DFT results

Formula; Space group; Case; Theory; Remark; Calculated Eg^dir [eV]
HfTeSe; C2/m; -; HSE06+D3(BJ); doubtful: the gap is so narrow that the bands may be crossed or inverted; 0.365
CdI2-type nickel dioxide; -; +1.5% [1-100] uniaxial strain; HSE06+D3(BJ); -; 2.492
GaO4ScZn; R3m, rhombohedral; biaxially strained by +0.75% in the (0001) plane; HISS; -; 5.160
ordered InP0.6As0.2Sb0.2; Cm, monoclinic; -; GW (G₀W₀@HSE06); -; 0.782